DFT results

When B2Al5As4Bi3 (R3m) (at 1 GPa) is calculated with DFT (r2SCAN), the ΔV/V is -1.471 %.
We ran DFT (r2SCAN) on La2 Pd2 Tl1 (P4/mbm) (at 4.5 GPa) and found that its ΔV/V is -5.234 %.
When Hf1 Sn1 Te4 (P-3m1) (at 4 GPa) is calculated with r2SCAN+D3(BJ), the ΔV/V is -10.73 %.
When Au2 Ga2 Sr1 (P4/nmm) (at 3 GPa) is calculated with DFT (r2SCAN), the ΔV/V is -3.473 %.
When O3 Ru1 Sr1 (P6$_3$mc) (at 20 GPa) is calculated with DFT (r2SCAN), the ΔV/V is -15.94 %.
We ran DFT-PBEsol on Co2 Fe1 Ni9 (P4/mmm) (at 4 GPa) and found that its ΔV/V is -1.655 %.
We ran DFT (r2SCAN) on In3Al4As4Bi3 (R3m) (at 1 GPa) and found that its ΔV/V is -1.811 %.
When Ga1 In5 Sb6 (P3m1) (at 2 GPa) is calculated with DFT (r2SCAN), the ΔV/V is -4.040 %.
When In3Ag2Co2Sb3 (P3m1) (at 4 GPa) is calculated with DFT (r2SCAN), the ΔV/V is -4.590 %.
We ran hybrid DFT (HSE06) on Cd1 F4 Pb1 (P4/mmm) (at 20 GPa) and found that its ΔV/V is -14.72 %.
When Fe1 Mn1 Ni1 Pt3 (P4mm) (at 4 GPa) is calculated with DFT-PBEsol (remark: not the ground state), the ΔV/V is -2.867 %.
When Co1 Ga2 Hf6 (P-62m) (at 12 GPa) is calculated with DFT (r2SCAN), the ΔV/V is -7.724 %.
We ran r2SCAN+rVV10 on PbZnSSe (R3m) (at 1 GPa) and found that its ΔV/V is -2.338 %.
When Ag2 Mn2 Ni1 O6 (R3) (at 4 GPa) is calculated with hybrid DFT (HSE06), the ΔV/V is -2.965 %.
We ran DFT (r2SCAN) on Ca1 Co1 P2 Rh1 (I-4m2) (at 8 GPa) and found that its ΔV/V is -5.521 %.
When Al1 Ga7 S3 Se5 (P3m1) (at 3 GPa) is calculated with HSE06+D3, the ΔV/V is -8.567 %.
We ran hybrid DFT (HSE06) on O2 Sr1 (I4/mmm) (at 9 GPa) and found that its ΔV/V is -8.550 %.
When Au3 Pt2 (R-3m) (at 8 GPa) is calculated with DFT (r2SCAN), the ΔV/V is -3.570 %.
When Mn3Si2Te6 (P-31c) (at 3 GPa) is calculated with DFT-PBEsol (remark: not the ground state), the ΔV/V is -10.59 %.
When alpha-Zn$_3$P$_2$ (P4$_2$/nmc) (at 5 GPa) is calculated with DFT (r2SCAN), the ΔV/V is -5.675 %.
When ZnV2O4 (I41/amd) (at 4 GPa) is calculated with DFT-PBEsol, the ΔV/V is -1.941 %.
When Co1 Pd5 (R32) (at 3 GPa) is calculated with DFT-PBEsol, the ΔV/V is -1.404 %.
When Cr1 Li2 Na1 O4 (I-42m) (at 10 GPa) is calculated with DFT (r2SCAN), the ΔV/V is -14.13 %.
When Ba1 O3 Sn1 (R-3) (at 5 GPa) is calculated with hybrid DFT (HSE06), the ΔV/V is -4.445 %.